Q: What does DFT (r2SCAN) give for URuH5 (space group Immm, orthorhombic)?
A: The colour CIELAB (L*) is 60, the colour CIELAB (a*) is 12, the colour CIELAB (b*) is 0.00 and the colour CIELAB (C*) is 12.

Task: estimate the DFT (r2SCAN) result for Sr2CaPd6Pt3 (space group R-3m, rhombohedral).
Answer: colour CIELAB (L*) 80, colour CIELAB (a*) 0.00, colour CIELAB (b*) 4 and colour CIELAB (C*) 4